| compound | case | theory | remark | ΔE_sub (static, no vibrations) [kJ mol⁻¹] | enthalpy of sublimation at 298 K [kJ mol⁻¹] |
|---|---|---|---|---|---|
| solid Co(tBu-amd)2 | molecular crystal, space group Aea2, 2 formula units per primitive cell | r²SCAN+rVV10//rev-vdW-DF2 | the same calculation in rev-vdW-DF2 missed its lab check on differences between like compounds | 135.4 | 129.5 |